Formula	Space group	System	Method	Result
YRh$_{2}$Zn$_{10}$	No. 69	-	r²SCAN	reflectivity at 450 nm 56 %; reflectivity at 550 nm 62 %; reflectivity at 633 nm 65 %; reflectivity at 650 nm 66 %
IrPdZnIn	No. 47	193Ir Mössbauer spectrum	r²SCAN	Ir isomer shift relative to Ir metal -1.55 mm/s
Y$_{6}$PdTe$_{5}$	No. 12	-	r2SCAN+rVV10	EFG V$_{zz}$ (Pd) -5.70 ×10²¹ V/m²; EFG asymmetry parameter η at the Pd site 0.72; Pd quadrupolar coupling magnitude 90.9 MHz; maximum palladium nuclear quadrupole resonance (NQR) frequency 25.2 MHz
Pd$_{8}$As$_{2}$P	No. 12	-	r²SCAN	Pd 4d contribution to N(E$_{F}$) in states per eV per Pd atom 0.21; As 4s contribution to N(E$_{F}$) in states per eV per As atom 0.055; As 4p contribution to N(E$_{F}$) in states per eV per As atom 0.32; P 3p contribution to N(E$_{F}$) in states per eV per P atom 0.27
YCo$_{3}$C	No. 221	-	r2SCAN+SOC	magnetic polarization J (spin only) 0.69 T
Ti$_{7}$Zn$_{3}$	No. 12	-	r²SCAN	C11 189 GPa; C12 80.1 GPa; C13 38.6 GPa; C22 158 GPa; C23 77.4 GPa; C33 196 GPa
Ca$_{2}$PbSnCl$_{8}$	No. 10	-	r2SCAN+rVV10	distance to the convex hull 50 meV/atom; cohesive energy E$_{c}$ 3.82 eV/atom; D$_{calc}$ 3.28 g/cm^3; formation energy per atom including spin-orbit coupling -1.995 eV/atom
C$_{11}$H$_{9}$BrN$_{4}$S	No. 7	-	HSE	calculated direct gap E$_{g}$^dir 3.37 eV; calculated band gap including spin-orbit coupling 3.34 eV